Simulation summary

formula, symmetry, system, method, remark, "principal HFCC A(⁷³Ge), smallest in magnitude [MHz]", ⁷³Ge principal hyperfine coupling constant of intermediate magnitude [MHz], ⁷³Ge principal hyperfine coupling constant (largest in magnitude) [MHz]
zinc-blende SiGe, F-43m, "Mn on Si's site, an ordered alloy, charge -1, spin 2, about Cs symmetry, nucleus: Ge with 3 Si at 2.36 to 2.40 Å and 1 Mn at 2.47 Å, 2.47 Å from the atom with the most spin, mean of 2 alike", hybrid DFT (HSE06), may be spin-contaminated; the isotropic part lacks core polarization, 7.49, 7.59, 10.2